[PET-OMat-S (machine-learned potential)] VSb2 (space group I4/mcm), (101) surface, 8.4 Å film: E_surf = 0.67 J/m^2
[PET-OMat-S (machine-learned potential)] (010) In4NPAs2 surface (space group Cm), film 8.3 angstroms in thickness: E_surf = 0.44 J/m^2
[GGA-PBE] HfPdSi (space group Pnma), (010) surface, 7.8 Å film: E_surf = 2.25 J/m^2
[PET-OMAD-S (machine-learned potential)] (11-20) dicalcium nitride surface (space group R-3m), film 3.6 angstroms in thickness: E_surf = 0.55 J/m^2
[SevenNet-0 (machine-learned potential)] Ga2PSb (space group R3m), (11-20) surface, 4.1 Å film: E_surf = 0.33 J/m^2
[DFT-LDA] (11-20) Sn4GeSeTe4 surface (space group R3m), film 4.4 angstroms in thickness (remark: doubtful: it includes the strain energy of another functional's geometry): E_surf = 0.32 J/m^2
[PET-MAD-S 1.6 (machine-learned potential)] (100) BaIn4 surface (space group I4/mmm), film 4.9 angstroms in thickness: E_surf = 0.59 J/m^2
[r2SCAN+rVV10] (010) VCoCu surface (space group Imm2), film 3.5 angstroms in thickness: E_surf = 3.10 J/m^2
[GGA-PBE] (11-20) Mg2AsI surface (space group R3m), film 4.4 angstroms in thickness: E_surf = 0.25 J/m^2
[optB86b-vdW] (111) L12 TiZn3 surface (space group Pm-3m), film 17.8 angstroms in thickness (remark: doubtful: it includes the strain energy of another functional's geometry): E_surf = 1.65 J/m^2
[GGA-PBE] (110) anatase hafnia surface, film 5.7 angstroms in thickness: E_surf = 1.50 J/m^2
[DFT-LDA] (010) Ni2GeSi surface (space group Pmc2_1), film 5.6 angstroms in thickness (remark: doubtful: it includes the strain energy of another functional's geometry): E_surf = 2.35 J/m^2
[GGA-PBEsol] (001) rock-salt potassium fluoride surface, film 10.8 angstroms in thickness (remark: doubtful: it includes the strain energy of another functional's geometry): E_surf = 0.21 J/m^2
[GGA-PBEsol] (001) C54 titanium disilicide surface (space group Fddd), film 6.4 angstroms in thickness: E_surf = 2.15 J/m^2
[MACE-MPA-0 (machine-learned potential)] (11-20) Ni2AuAlSb2 surface (space group R3m), film 6.2 angstroms in thickness: E_surf = 0.78 J/m^2
[MACE-MPA-0 (machine-learned potential)] (10-10) L11 PtCu surface (space group R-3m), film 6.3 angstroms in thickness: E_surf = 1.73 J/m^2
[r²SCAN] Hf2ZrCN2 (space group P-3m1), (10-10) surface, 8.4 Å film (remark: doubtful: it includes the strain energy of another functional's geometry): E_surf = 2.85 J/m^2
[GGA-PBEsol] (110) RuCuAl2 surface (space group P4/mmm), film 10.7 angstroms in thickness (remark: doubtful: it includes the strain energy of another functional's geometry): E_surf = 1.82 J/m^2
[PET-OMAD-S (machine-learned potential)] (110) antifluorite magnesium stannide surface, film 9.5 angstroms in thickness: E_surf = 0.65 J/m^2
[PET-OMAD-S (machine-learned potential)] (100) WMoSi4 surface (space group C2/m), film 12.2 angstroms in thickness: E_surf = 2.47 J/m^2
[GGA-PBEsol] (100) CeAgCuGe2 surface (space group I-4m2), film 4.2 angstroms in thickness (remark: doubtful: it includes the strain energy of another functional's geometry): E_surf = 1.30 J/m^2
[GGA-PBE] InAlCTe (space group R3m), (11-20) surface, 7.1 Å film (remark: doubtful: it includes the strain energy of another functional's geometry): E_surf = 0.20 J/m^2
[GGA-PBEsol] (100) zirconium silicon telluride surface (space group P4/nmm), film 9.2 angstroms in thickness: E_surf = 1.61 J/m^2
[EAM (force field)] Fe2Co (space group Fmmm), (010) surface, 7.9 Å film: E_surf = 1.66 J/m^2
[SevenNet-l3i5 (machine-learned potential)] (010) IrPtSi2 surface (space group P2_1/m), film 3.5 angstroms in thickness: E_surf = 1.08 J/m^2
[GGA-PBEsol] (100) Ag2CuSn surface (space group Pmn2_1), film 9.5 angstroms in thickness (remark: doubtful: it includes the strain energy of another functional's geometry): E_surf = 0.81 J/m^2
[MS2] (11-20) Si2CGe surface (space group P3m1), film 5.1 angstroms in thickness (remark: doubtful: it includes the strain energy of another functional's geometry): E_surf = 0.78 J/m^2
[MACE-MPA-0 (machine-learned potential)] (001) Pt3Au surface (space group C2/c), film 9.1 angstroms in thickness: E_surf = 1.32 J/m^2
[GGA-PBEsol] (110) Ti2GeSi3 surface (space group C222_1), film 6.0 angstroms in thickness: E_surf = 1.90 J/m^2
[SevenNet-0 (machine-learned potential)] (010) CdZnO2 surface (space group Pmc2_1), film 12.0 angstroms in thickness: E_surf = 0.69 J/m^2
[r²SCAN] (0001) Mn3Sn surface (space group P6_3/mmc), film 8.6 angstroms in thickness (remark: doubtful: it includes the strain energy of another functional's geometry): E_surf = 0.96 J/m^2
[DFT-LDA] (101) epsilon-titanium dihydride surface, film 12.7 angstroms in thickness (remark: doubtful: it includes the strain energy of another functional's geometry): E_surf = 1.77 J/m^2